{"formula": "amorphous InGaZnO4 of low density (5.24 g/cm³)", "case": "O atom (neighbours Ga at 2.00 Å (which has 5 O), Zn at 2.03 Å (5 O), Zn at 2.08 Å (4 O), In at 2.10 Å (4 O); 2.91 Å from the defect) at an O vacancy (charge +2; the missing O was bonded to 1 In, 1 Ga and 1 Zn; nearest metals In at 2.6 Å, Zn at 2.9 Å and Zn at 3.4 Å)", "xc": "r2SCAN with a full core hole", "remark": "such values missed their lab check; a learned potential made the glass; includes a lasting rearrangement of the glass", "change in oxygen K-edge X-ray absorption onset energy from that of the same atom without the defect [eV]": -1.36, "shift in the center of gravity of the O K-edge absorption relative to the same atom without the defect [eV]": -0.31}